| compound | space group | system | theory | remark | on-site force constant (stiffest axis, with all other atoms held) [eV/Å²] | on-site force constant (middle axis, with all other atoms held) [eV/Å²] | on-site force constant (softest axis, with all other atoms held) [eV/Å²] |
|---|---|---|---|---|---|---|---|
| wurtzite AlN | P63mc | B on Al's site next to interstitial N, charge +3, Cs symmetry, atom: the defect's B, with 3 N as neighbours | r2SCAN | the structure may be metastable in r2SCAN | 40.6 | 38.4 | 16.2 |